isolated neutral Li–Na atom pair, energetically most favorable electronic state identified; scalar-relativistic r2SCAN; highest occupied orbital eigenvalue ε_H at 1.2 Å: -3.92 eV; highest occupied orbital eigenvalue ε_H at 1.3 Å: -3.86 eV; highest occupied orbital eigenvalue ε_H at 1.4 Å: -3.81 eV; highest occupied orbital eigenvalue ε_H at 1.5 Å: -3.76 eV; highest occupied orbital eigenvalue ε_H at 1.6 Å: -3.71 eV; highest occupied orbital eigenvalue ε_H at 1.8 Å: -3.61 eV
*IrF₆ → *IrF₅ + *F on Ir(111) predosed with aluminum to 11.6 atoms nm⁻², slab cell with a surface area of 1.03 nm²; optB88-vdW//rev-vdW-DF2 (remark: the same calculation in rev-vdW-DF2 missed its lab check on clean surfaces' barriers; the surface itself rearranges; the search may have missed a lower arrangement of the layer; no saddle was found on the path; further bonds break past the saddle); barrier along the proposed path, relative to the gas-phase reactant: -7.23 eV